{"formula": "a-SiO2 (4.1 OH/nm²)", "case": "reaction O-[C3H9Si]* + Al(iBu)3 → O-Al(iBu)2* + [C3H9Si]iBu (Al(iBu)3 = triisobutylaluminium) at a full inhibitor layer of (dimethylamino)trimethylsilane (bound by SiMe3(NMe2) + H* → SiC3H9* + C2H7N; 2.8 per nm²), less one molecule per cell,, surface cell area 1.45 nm², p = 10 Pa", "xc": "transition-state theory on optB88-vdW//r2SCAN+rVV10", "remark": "not checked against measurements; one patch of a glass that a learned potential made; the slab has a lower form; with estimated vibrations", "log10 of the rate constant from the adsorbed state in s⁻¹ at 250 °C": -10.5}
{"formula": "W(110)-(2×1)-O (0.5 ML, threefold hollow sites)", "case": "reaction [C2H6N]* + Ru(EtCp)2 → EtCp* + [C2H6N]Ru(EtCp) (Ru(EtCp)2 = bis(ethylcyclopentadienyl)ruthenium) at a full inhibitor layer of (dimethylamino)trimethylsilane (bound by SiMe3(NMe2) → SiC3H9* + C2H6N*; 1.2 per nm²), surface cell area 1.70 nm², p = 10 Pa", "xc": "transition-state theory on optB88-vdW//r2SCAN+rVV10", "remark": "not checked against measurements; an inhibitor lifts off the surface, over an unknown barrier; from a constrained structure, not a true saddle; with estimated vibrations", "log10 of the rate constant from the adsorbed state in s⁻¹ at 250 °C": -21.9}
{"formula": "a-HfO2 (6.7 OH/nm²)", "case": "reaction O-H* + Hf(NEtMe)4 → O-Hf(NEtMe)3* + HNEtMe (Hf(NEtMe)4 = tetrakis(ethylmethylamido)hafnium) at a full inhibitor layer of bis(dimethylamino)dimethylsilane (bound by SiMe2(NMe2)2 + H* → SiC4H12N* + C2H7N; 1.7 per nm²), surface cell area 1.19 nm², p = 10 Pa", "xc": "transition-state theory on ωB97M-V//r2SCAN+rVV10", "remark": "not checked against measurements; a surface atom is drawn up, over an unknown barrier; an unconfirmed saddle; one patch of a glass that a learned potential made; with estimated vibrations", "log10 of the rate constant from the adsorbed state in s⁻¹ at 250 °C": -5.7, "common logarithm of the rate coefficient for the reverse process (per second) at 250 °C": 2.1, "base-10 logarithm of the reactive sticking coefficient, 250 °C": -15.9}
{"formula": "bare Cu(111)", "case": "reaction Hf(NMe2)4 → C8H23HfN4* + H* (by C-H scission; Hf(NMe2)4 = tetrakis(dimethylamido)hafnium) at a full inhibitor layer of octylphosphonic acid (bound by OctPO3H2 → PC8H18O3* + ½ H2; 5.4 per nm²), less one molecule per cell,, 1.48 nm² cell, gas at 10 Pa", "xc": "transition-state theory on rev-vdW-DF2//r2SCAN+rVV10", "remark": "not checked against measurements; from a constrained structure, not a true saddle; the inhibitors move aside, over an unknown barrier; the reference layer relaxed to a lower form; with estimated vibrations", "log10 of the rate constant from the adsorbed state in s⁻¹ at 250 °C": -38.9}
{"formula": "Ru(0001), with a quarter layer of O in hcp hollows (2×2)", "case": "reaction Hf(NMe2)4 → Hf(NMe2)3* + NMe2* (Hf(NMe2)4 = tetrakis(dimethylamido)hafnium), 1.01 nm² cell, gas at 10 Pa", "xc": "transition-state theory on rev-vdW-DF2//r2SCAN+rVV10", "remark": "this method missed its lab check on sticking probabilities; an approximate top, which may be no true saddle; crowded by its periodic images; the saddle may be that of another motion", "log10 of the rate constant from the adsorbed state in s⁻¹ at 250 °C": 11.1}